Calculated properties

O at the (11-23)[1-100] symmetric tilt grain boundary of hcp Ru, one solute atom per 0.83 nm² | PBEsol (remark: the same calculation in r2SCAN missed its lab check) | min E_seg vs. interstitial solute in bulk Ru (E_seg < 0: segregation favored): -1.86 eV